First-principles data

At the a collision-limit estimate on CCSD(T)//PBE0-D3(BJ) level, the gas-phase reaction Ti(CH2Ph)(NMe2)3 → Ti(NMe2)3 + CH2Ph (remark: not checked against measurements) shows an upper-bound log10 k(p→∞) at 200 °C, with k in s⁻¹ of -8.5, an upper-bound log10 k(p→∞) at 300 °C, with k in s⁻¹ of -3.5 and an upper-bound log10 k(p→∞) at 400 °C, with k in s⁻¹ of 0.0.